Q: What does r²SCAN give for AgCu3V4O12 in Im-3?
A: The average Ag Bader charge is 0.77 e, the average Cu Bader charge is 1.16 e, the average V Bader charge is 2.25 e and the average O Bader charge is -1.10 e.

Task: estimate the r²SCAN+U+rVV10 result for NiMn$_2$I$_6$ in C2/m, monoclinic.
Answer: average Ni Bader charge 0.80 e, average Mn Bader charge 1.21 e and average I Bader charge -0.54 e

Q: What does r²SCAN give for Ti$_3$RuTe$_6$ in R-3, rhombohedral?
A: The average Ti Bader charge is 1.43 e, the average Ru Bader charge is -0.02 e and the average Te Bader charge is -0.71 e.

Q: What does r²SCAN give for Rb$_5$EuMo$_4$O$_{16}$ in P2/m, monoclinic?
A: The average Rb Bader charge is 0.89 e, the average Eu Bader charge is 2.19 e, the average Mo Bader charge is 2.69 e and the average O Bader charge is -1.09 e.

Q: What does r²SCAN give for Ta2VRu in P4/mmm?
A: The average Ta Bader charge is 0.57 e, the average V Bader charge is 0.40 e and the average Ru Bader charge is -1.54 e.

Q: What does r²SCAN+rVV10 give for vivianite-type Mg$_3$(PO$_4$)$_2$·8H$_2$O?
A: The average Mg Bader charge is 1.77 e, the average H Bader charge is 0.64 e, the average P Bader charge is 3.87 e and the average O Bader charge is -1.45 e.

Task: estimate the r²SCAN result for SrAu in Cmcm, orthorhombic.
Answer: average Sr Bader charge 1.36 e and average Au Bader charge -1.36 e

Q: What does r²SCAN+rVV10 give for C$_{17}$H$_{13}$F$_5$N$_2$O$_2$ in P-1, triclinic?
A: The average C Bader charge is 0.41 e, the average H Bader charge is 0.12 e, the average O Bader charge is -1.25 e, the average N Bader charge is -1.33 e and the average F Bader charge is -0.67 e.